First-principles data

We ran HSE06 on RbLiNa2SeS (space group Imm2) and found that its theoretical band gap is 2.7 eV.
When TiSi2C3 (space group P3m1) (at 10 GPa) is calculated with r2SCAN0, the theoretical band gap is 2.9 eV.
We ran OFR2 on Pd2Si3 (space group P6_3/mmc) (on the lattice of Ni2Si3) and found that its theoretical band gap is 0.0 eV.
When Ga2AlIn2Sb5 (space group R3m) is calculated with r2SCAN+rVV10 (remark: doubtful: the gap is so narrow that the bands may be crossed or inverted), the theoretical band gap is 0.1 eV.